First-principles data

Formula	System	Functional	Remark	Result
amorphous HfO2 with 6.7 OH per nm²	C atom (bonded to 3 H and Si; one of 3 alike) of intact adsorbed SiMe3(OMe), coverage 0.84 per nm²	r2SCAN+rVV10	one small patch, and a learned potential made the glass	bond length C-H 1.09 Å; bond length C-Si 1.86 Å; height above the adsorbate-free surface's top heavy atom 0.0 Å
Ir(111)-(2×2) with 0.25 ML of O in fcc sites	C atom (bonded to H and 2 C, and to Ir of the surface; C-C 1.42 to 1.51 Å, C-surface Ir 2.17 Å; one of 3 alike) of intact adsorbed benzene, adsorbed at an areal density of 0.98/nm²	r2SCAN+rVV10	a bond of the surface opens	bond length C-H 1.09 Å; height above the adsorbate-free surface's top heavy atom 1.0 Å
silanol-terminated SiO2 (α-cristobalite, (101) face) with 4.9 single ≡Si–OH sites per nm²	C atom (in a molecule with no bond to the surface; bonded to 3 H and O) of intact adsorbed SiMe3(OMe), adsorbed at an areal density of 0.61/nm²	r2SCAN+rVV10	-	bond length C-H 1.09 Å; bond length C-O 1.43 Å; height above the adsorbate-free surface's top heavy atom 1.7 Å
amorphous Al2O3 with a surface OH density of 7.2 nm⁻²	C atom (in a molecule with no bond to the surface; bonded to H and 2 C; one of 5 alike) of intact adsorbed PhSH, adsorbed at an areal density of 0.90/nm²	r2SCAN+rVV10	one small patch, and a learned potential made the glass; the surface is metastable, as it has a lower form	bond length C-H 1.08 Å; bond length C-C 1.39 Å; height above the adsorbate-free surface's top heavy atom 0.3 Å
pristine Rh(111)	C atom (bonded to 3 H and C) of intact adsorbed EtCOOH, adsorbed at an areal density of 1.01/nm²	r2SCAN+rVV10	-	bond length C-H 1.09 Å; bond length C-C 1.52 Å; height above the adsorbate-free surface's top heavy atom 4.6 Å
gaseous 2,4-dimethyl-1,3-pentadiene (Hdmpd)	C atom (bonded to 2 H and C), in the isolated-molecule limit	r2SCAN+rVV10	-	bond length C-H 1.08 Å; bond length C-C 1.34 Å
bare Si(100), with buckled dimers (p(2×2))	C atom (bonded to 3 H and C) of intact adsorbed acetic acid, coverage 0.85 per nm²	r2SCAN+rVV10	-	bond length C-H 1.09 Å; bond length C-C 1.50 Å; height above the adsorbate-free surface's top heavy atom 2.5 Å
bare (001) surface of C54-TiSi2	C atom (bonded to H, O and 2 C) of intact adsorbed iPrOH, adsorbed at an areal density of 0.64/nm²	r2SCAN+rVV10	the thin slab distorts; the surface is metastable, as it has a lower form	bond length C-H 1.09 Å; bond length C-O 1.46 Å; bond length C-C 1.51 Å; height above the adsorbate-free surface's top heavy atom 3.2 Å